Calculated properties

Calculations on the gas-phase protolysis GaF3 + CH3SH → Ga(CH3S)F2 + HF with PW6B95-D3(BJ)//ωB97X-D3(BJ) (remark: the same calculation in ωB97M-V missed its lab check on activation energies; the saddle lies below the separated products) yield a ΔH‡(298 K) relative to separated reactants on the singlet surface of -43.5 kJ mol⁻¹.
With PBE0-D3(BJ)//ωB97X-D3(BJ), we obtain for the gas-phase oxidative addition IrCp + H2O → IrHCp(OH) (remark: the same calculation in ωB97M-V missed its lab check on activation energies; strong spin-orbit coupling is left out) a ΔH‡(298 K) relative to separated reactants on the singlet surface of -61.4 kJ mol⁻¹.
With PBE0-D3(BJ)//ωB97X-D3(BJ), we obtain for the reaction of WF5I with HI to form WF4I2 and HF in the gas phase (remark: the same calculation in ωB97M-V missed its lab check on activation energies; part of the path wasn't followed, so the barrier may be higher) a ΔH‡(298 K) relative to separated reactants on the singlet surface of 96.4 kJ mol⁻¹.
With ωB97M-V//ωB97X-D3(BJ), we obtain for the gas-phase reaction Ir(Me-amd)(CO) + CH3OH → IrH(Me-amd)(CH3O)(CO) (Me-amd: N,N'-dimethylacetamidinate) (remark: this method missed its lab check on activation energies) a ΔH‡(298 K) relative to separated reactants on the singlet surface of -42.7 kJ mol⁻¹.
With r²SCAN-D4//ωB97X-D3(BJ), we obtain for the homogeneous gas reaction in which RhH(CO)3 oxidatively adds SiHCl3 to afford RhH2(SiCl3)(CO)3 (remark: the same calculation in ωB97M-V missed its lab check on activation energies) a ΔH‡(298 K) relative to separated reactants on the singlet surface of -22.6 kJ mol⁻¹.
Calculations on the reaction of NiCl2 with PH3 to form Ni(PH2)Cl and HCl in the gas phase with PW6B95-D3(BJ)//ωB97X-D3(BJ) (remark: the same calculation in ωB97M-V missed its lab check on activation energies; the saddle lies below the separated products) yield a TS enthalpy relative to isolated reactants (triplet surface, T = 298 K) of 73.0 kJ mol⁻¹.
With PW6B95-D3(BJ)//ωB97X-D3(BJ), we obtain for the reaction of Mo(OH)2Cl2 with H2O to form Mo(OH)3Cl and HCl in the gas phase (remark: the same calculation in ωB97M-V missed its lab check on activation energies; the saddle lies below the separated products) a TS enthalpy relative to isolated reactants (triplet surface, T = 298 K) of -4.2 kJ mol⁻¹.
Calculations on the reaction of VOCl3 with CH3OH to form VO(CH3O)Cl2 and HCl in the gas phase with ωB97M-V//ωB97X-D3(BJ) (remark: this method missed its lab check on activation energies) yield a ΔH‡(298 K) relative to separated reactants on the singlet surface of 35.3 kJ mol⁻¹.
With r²SCAN-D4//ωB97X-D3(BJ), we obtain for the gas-phase formation of Al(CH3)Cl2 and Si(CH3)4 from Al(CH3)2Cl and SiCl(CH3)3 via ligand exchange (remark: not checked against measurements) a ΔH‡(298 K) relative to separated reactants on the singlet surface of 77.9 kJ mol⁻¹.
Calculations on the vapor-phase oxidative addition Ir(Me-amd)(CO)2 + SiH2Cl2 ⟶ Ir(Me-amd)(SiH2Cl)Cl(CO)2 (Me-amd: N,N'-dimethylacetamidinate) with PBE0-D3(BJ)//ωB97X-D3(BJ) (remark: the same calculation in ωB97M-V missed its lab check on activation energies) yield a ΔH‡(298 K) relative to separated reactants on the singlet surface of 59.3 kJ mol⁻¹.
With ωB97M-V//ωB97X-D3(BJ), we obtain for the gas-phase ligand exchange Mo(CH2CHCH2)Cp(CO)2 + SiCl4 → MoCpCl(CO)2 + SiCl3CH2CHCH2 (remark: not checked against measurements; part of the path wasn't followed, so the barrier may be higher) a ΔH‡(298 K) relative to separated reactants on the singlet surface of 159.9 kJ mol⁻¹.
Calculations on the gas-phase protolysis Ti(CH3)2Cp2 + HCl → Ti(CH3)Cp2Cl + CH4 with r²SCAN-D4//ωB97X-D3(BJ) (remark: the same calculation in ωB97M-V missed its lab check on activation energies) yield a ΔH‡(298 K) relative to separated reactants on the singlet surface of -8.5 kJ mol⁻¹.